Simulation summary

Q: What does vdW-DF2 give for the (110) surface of half-Heusler MgPdSb in F-43m (19.9 Å film)?
A: The work function φ is 4.34 eV.

Q: What does HSE06 give for the (100) surface of MgLaPd2Al in P4/nmm (8.5 Å film)?
A: The near-Fermi-level density of states (DOS, window half-width ≈ 0.2 eV) is 0.495 states/eV per atom.

Q: What does r2SCAN+D4 give for Ca2ZnGa3Al4 in P-4m2?
A: The near-Fermi-level density of states (DOS, window half-width ≈ 0.4 eV) is 0.224 states/eV per atom.

Q: What does PET-OMat-S (machine-learned potential) give for the (10-10) surface of Fe5Sn in P-3m1 (10.6 Å film)?
A: The surface energy σ is 1.98 J/m².

Q: What does HISS give for Pd-site Au (Au_Pd) in HfPdCuIn in F-43m (1 in 8)?
A: The near-Fermi-level density of states (DOS, window half-width ≈ 0.4 eV) is 0.237 states/eV per atom.

Q: What does PBEsol give for the (110) surface of Fe2CoPt2Ni in P4mm (5.6 Å film)?
A: The net magnetic moment μ is 1.62 μ_B/atom.

Q: What does r2SCAN give for CoSiGe in P4/nmm?
A: The lattice constant a is 3.832 Å, the cell length c is 5.511 Å, the ρ_calc is 6.550 g/cm³, the average nearest-neighbor distance ⟨dNN⟩ is 2.344 Å and the mean interatomic distance between silicon and its 4 nearest neighbouring atoms is 2.308 Å.

Q: What does HSE06 give for YPd2Sn in Fm-3m?
A: The near-Fermi-level density of states (DOS, window half-width ≈ 0.2 eV) is 0.394 states/eV per atom and the average vF is 6.369 10⁵ m/s.